Ni₇Sr₈H₂₄ in I4/mmm was studied in r2SCAN, where its smallest principal value of ħω_p equals 3.10 eV, its second-highest principal plasma energy divided by the highest equals 1, its solar absorptivity of a planar surface equals 52 %, its visible light transmittance of a film 200 nm thick equals 3 %, its plasmonic quality factor −ε1/ε2 at 555 nm equals 0.00 and its reflectivity R(λ = 555 nm) equals 11 %. Within r2SCAN, Sc₇Se₈ in Fm-3m is found to have a smallest principal value of ħω_p of 4.21 eV, a second-highest principal plasma energy divided by the highest of 1, a solar absorptivity of a planar surface of 53 %, a visible light transmittance of a film 10 nm thick of 88 %, a plasmonic quality factor −ε1/ε2 at 633 nm of 0.00 and a reflectivity R(λ = 633 nm) of 11 %. Bi₄Ba₃O₁₂ in Im-3m (wavelength: 633, thickness: 10) was studied in PBEsol, where its smallest principal value of ħω_p equals 2.93 eV, its second-highest principal plasma energy divided by the highest equals 1, its transparency bandwidth above the lowest plasmon energy equals 0.00 eV, its reflectivity R(λ = 633 nm) equals 11 %, its plasmonic quality factor −ε1/ε2 at 633 nm equals 0.00 and its CIE 1976 lightness (L*) equals 42. Within r2SCAN, Ga₈CaSr₂ in Immm (wavelength: 633, thickness: 10) is found to have a smallest principal value of ħω_p of 1.79 eV, a second-highest principal plasma energy divided by the highest of 0.95, a reflectivity R(λ = 633 nm) of 57 %, a plasmonic quality factor −ε1/ε2 at 633 nm of 0.00, a CIE 1976 lightness (L*) of 79 and a CIELAB a* of 1. Mg₂SiB₆ in P6/mmm was studied in r2SCAN, where its smallest principal value of ħω_p equals 5.09 eV, its second-highest principal plasma energy divided by the highest equals 1, its solar absorptivity of a planar surface equals 37 %, its visible light transmittance of a film 10 nm thick equals 35 %, its plasmonic quality factor −ε1/ε2 at 633 nm equals 0.11 and its reflectivity R(λ = 633 nm) equals 50 %. LiPo₄Te₃ in P3₁21 (wavelength: 633, thickness: 10) was studied in r2SCAN, where its smallest principal value of ħω_p equals 5.10 eV, its second-highest principal plasma energy divided by the highest equals 0.90, its transparency bandwidth above the lowest plasmon energy equals 0.15 eV, its reflectivity R(λ = 633 nm) equals 93 %, its plasmonic quality factor −ε1/ε2 at 633 nm equals 5.68 and its CIE 1976 lightness (L*) equals 97. Zr₁₀Al₃N₁₆ in R-3m was studied in r2SCAN, where its smallest principal value of ħω_p equals 1.76 eV, its second-highest principal plasma energy divided by the highest equals 1, its solar absorptivity of a planar surface equals 72 %, its visible light transmittance of a film 200 nm thick equals 4 %, its plasmonic quality factor −ε1/ε2 at 555 nm equals 0.00 and its reflectivity R(λ = 555 nm) equals 25 %. Within r2SCAN+rVV10, Zn₄Sb₃Te in I-42m is found to have a smallest principal value of ħω_p of 3.70 eV, a second-highest principal plasma energy divided by the highest of 1, a solar absorptivity of a planar surface of 42 %, a visible light transmittance of a film 10 nm thick of 79 %, a plasmonic quality factor −ε1/ε2 at 633 nm of 1.35 and a reflectivity R(λ = 633 nm) of 61 %. LaCaO₂ in Fd-3m was studied in r2SCAN, where its smallest principal value of ħω_p equals 3.66 eV, its second-highest principal plasma energy divided by the highest equals 1, its solar absorptivity of a planar surface equals 51 %, its visible light transmittance of a film 10 nm thick equals 79 %, its plasmonic quality factor −ε1/ε2 at 633 nm equals 0.21 and its reflectivity R(λ = 633 nm) equals 32 %. Ti₃MgN₄ in R-3m was studied in r2SCAN, where its smallest principal value of ħω_p equals 2.43 eV, its second-highest principal plasma energy divided by the highest equals 1, its solar absorptivity of a planar surface equals 47 %, its visible light transmittance of a film 200 nm thick equals 2 %, its plasmonic quality factor −ε1/ε2 at 555 nm equals 0.00 and its reflectivity R(λ = 555 nm) equals 17 %. Within r2SCAN, CrO2 in I4/m is found to have a smallest principal value of ħω_p of 1.11 eV, a second-highest principal plasma energy divided by the highest of 0.73, a solar absorptivity of a planar surface of 72 %, a visible light transmittance of a film 10 nm thick of 89 %, a plasmonic quality factor −ε1/ε2 at 633 nm of 0.00 and a reflectivity R(λ = 633 nm) of 6 %. ZrLiTe₂ in P-3m1 was studied in r2SCAN+D4, where its smallest principal value of ħω_p equals 1.95 eV, its second-highest principal plasma energy divided by the highest equals 1, its solar absorptivity of a planar surface equals 64 %, its plasmonic quality factor −ε1/ε2 at 633 nm equals 0.00, its reflectivity R(λ = 633 nm) equals 36 % and its reflectivity difference ΔR between polarisations at λ = 633 nm equals 14 points. Within r2SCAN, rhenium dioxide in Pbcn (wavelength: 1550, thickness: 10) is found to have a smallest principal value of ħω_p of 2.83 eV, a second-highest principal plasma energy divided by the highest of 0.97, a transparency bandwidth above the lowest plasmon energy of 0.00 eV, a reflectivity R(λ = 1550 nm) of 47 %, a plasmonic quality factor −ε1/ε2 at 1550 nm of 0.59 and a CIE 1976 lightness (L*) of 70. Within r2SCAN, rock-salt zinc selenide is found to have a smallest principal value of ħω_p of 2.37 eV, a second-highest principal plasma energy divided by the highest of 1, a solar absorptivity of a planar surface of 70 %, a visible light transmittance of a film 10 nm thick of 60 %, a plasmonic quality factor −ε1/ε2 at 633 nm of 0.00 and a reflectivity R(λ = 633 nm) of 31 %. Tb₈P₂Se₇ in P-31m was studied in r2SCAN, where its smallest principal value of ħω_p equals 2.24 eV, its second-highest principal plasma energy divided by the highest equals 1, its solar absorptivity of a planar surface equals 55 %, its visible light transmittance of a film 200 nm thick equals 21 %, its plasmonic quality factor −ε1/ε2 at 555 nm equals 0.00 and its reflectivity R(λ = 555 nm) equals 10 %. GaCs₇As₂ in Immm (wavelength: 555, thickness: 200) was studied in r2SCAN, where its smallest principal value of ħω_p equals 1.18 eV, its second-highest principal plasma energy divided by the highest equals 0.70, its transparency bandwidth above the lowest plasmon energy equals 0.83 eV, its reflectivity R(λ = 555 nm) equals 9 %, its plasmonic quality factor −ε1/ε2 at 555 nm equals 0.00 and its CIE 1976 lightness (L*) equals 35. Ti5Ge2N8 in R-3m was studied in r2SCAN, where its smallest principal value of ħω_p equals 0.20 eV, its second-highest principal plasma energy divided by the highest equals 1, its solar absorptivity of a planar surface equals 44 %, its visible light transmittance of a film 200 nm thick equals 4 %, its plasmonic quality factor −ε1/ε2 at 555 nm equals 0.00 and its reflectivity R(λ = 555 nm) equals 12 %. Within PBEsol, Be₁₇Nb₂ in R-3m (wavelength: 633, thickness: 10) is found to have a smallest principal value of ħω_p of 4.22 eV, a second-highest principal plasma energy divided by the highest of 0.93, a reflectivity R(λ = 633 nm) of 53 %, a plasmonic quality factor −ε1/ε2 at 633 nm of 0.00, a CIE 1976 lightness (L*) of 76 and a CIELAB a* of 0.00. Y₃CaO₂N₂ in C2/m was studied in r2SCAN, where its smallest principal value of ħω_p equals 4.03 eV, its second-highest principal plasma energy divided by the highest equals 0.93, its solar absorptivity of a planar surface equals 47 %, its visible light transmittance of a film 10 nm thick equals 96 %, its plasmonic quality factor −ε1/ε2 at 633 nm equals 0.65 and its reflectivity R(λ = 633 nm) equals 36 %. Within r2SCAN, AgTe₂ in P-3m1 (wavelength: 1240, thickness: 10) is found to have a smallest principal value of ħω_p of 6.40 eV, a second-highest principal plasma energy divided by the highest of 0.83, a reflectivity R(λ = 1240 nm) of 84 %, a plasmonic quality factor −ε1/ε2 at 1240 nm of 1.04, a CIE 1976 lightness (L*) of 94 and a CIELAB a* of -1. V₃TaHf₃C₃Cl₈ in P3m1 (wavelength: 555, thickness: 200) was studied in r2SCAN, where its smallest principal value of ħω_p equals 0.00 eV, its second-highest principal plasma energy divided by the highest equals 0.99, its reflectivity R(λ = 555 nm) equals 17 %, its plasmonic quality factor −ε1/ε2 at 555 nm equals 0.00, its CIE 1976 lightness (L*) equals 49 and its CIELAB a* equals 3. La₂Ba₃Te₁₀ in I4/mmm was studied in r2SCAN, where its smallest principal value of ħω_p equals 0.32 eV, its second-highest principal plasma energy divided by the highest equals 1, its solar absorptivity of a planar surface equals 46 %, its plasmonic quality factor −ε1/ε2 at 1064 nm equals 3.39, its reflectivity R(λ = 1064 nm) equals 68 % and its reflectivity difference ΔR between polarisations at λ = 1064 nm equals 72 points. Y14N9S5 in R-3m was studied in r2SCAN, where its smallest principal value of ħω_p equals 1.45 eV, its second-highest principal plasma energy divided by the highest equals 1, its solar absorptivity of a planar surface equals 57 %, its visible light transmittance of a film 200 nm thick equals 6 %, its plasmonic quality factor −ε1/ε2 at 555 nm equals 0.00 and its reflectivity R(λ = 555 nm) equals 10 %. K12MoO6 in R-3 was studied in r2SCAN, where its smallest principal value of ħω_p equals 1.76 eV, its second-highest principal plasma energy divided by the highest equals 1, its solar absorptivity of a planar surface equals 57 %, its visible light transmittance of a film 10 nm thick equals 92 %, its plasmonic quality factor −ε1/ε2 at 633 nm equals 0.87 and its reflectivity R(λ = 633 nm) equals 42 %. ZrLiSe₂ in P-3m1 was studied in r2SCAN, where its smallest principal value of ħω_p equals 1.69 eV, its second-highest principal plasma energy divided by the highest equals 1, its solar absorptivity of a planar surface equals 62 %, its visible light transmittance of a film 200 nm thick equals 2 %, its plasmonic quality factor −ε1/ε2 at 555 nm equals 0.00 and its reflectivity R(λ = 555 nm) equals 32 %. Within r2SCAN, La₂Sb₂O₇ in Fd-3m is found to have a smallest principal value of ħω_p of 1.82 eV, a second-highest principal plasma energy divided by the highest of 1, a solar absorptivity of a planar surface of 77 %, a visible light transmittance of a film 10 nm thick of 77 %, a plasmonic quality factor −ε1/ε2 at 633 nm of 0.00 and a reflectivity R(λ = 633 nm) of 15 %. Within r2SCAN, C₁₄H₃F₄ in P-6 is found to have a smallest principal value of ħω_p of 0.10 eV, a second-highest principal plasma energy divided by the highest of 1, a solar absorptivity of a planar surface of 66 %, a visible light transmittance of a film 10 nm thick of 95 %, a plasmonic quality factor −ε1/ε2 at 633 nm of 0.00 and a reflectivity R(λ = 633 nm) of 4 %. Within r2SCAN, Ag₃BaSe₃ in Cmcm is found to have a smallest principal value of ħω_p of 1.36 eV, a second-highest principal plasma energy divided by the highest of 0.96, a solar absorptivity of a planar surface of 68 %, a plasmonic quality factor −ε1/ε2 at 1064 nm of 2.86, a reflectivity R(λ = 1064 nm) of 57 % and a reflectivity difference ΔR between polarisations at λ = 1064 nm of 83 points. C₁₇H₅₀Br in P1 was studied in r2SCAN, where its smallest principal value of ħω_p equals 0.01 eV, its second-highest principal plasma energy divided by the highest equals 0.01, its solar absorptivity of a planar surface equals 83 %, its visible light transmittance of a film 10 nm thick equals 97 %, its plasmonic quality factor −ε1/ε2 at 633 nm equals 0.00 and its reflectivity R(λ = 633 nm) equals 21 %. LaB2C2 in P4/mbm was studied in r2SCAN, where its smallest principal value of ħω_p equals 3.60 eV, its second-highest principal plasma energy divided by the highest equals 1, its solar absorptivity of a planar surface equals 57 %, its visible light transmittance of a film 10 nm thick equals 61 %, its plasmonic quality factor −ε1/ε2 at 633 nm equals 0.00 and its reflectivity R(λ = 633 nm) equals 26 %. Na2SnBi in P4/mmm was studied in r2SCAN+rVV10, where its smallest principal value of ħω_p equals 3.37 eV, its second-highest principal plasma energy divided by the highest equals 1, its solar absorptivity of a planar surface equals 25 %, its visible light transmittance of a film 10 nm thick equals 71 %, its plasmonic quality factor −ε1/ε2 at 1550 nm equals 2.18 and its reflectivity R(λ = 1550 nm) equals 84 %. Within r2SCAN, Ti₉Al₄Fe₃N₁₆ in P3m1 (wavelength: 555, thickness: 200) is found to have a smallest principal value of ħω_p of 0.01 eV, a second-highest principal plasma energy divided by the highest of 0.85, a reflectivity R(λ = 555 nm) of 25 %, a plasmonic quality factor −ε1/ε2 at 555 nm of 0.00, a CIE 1976 lightness (L*) of 58 and a CIELAB a* of 8.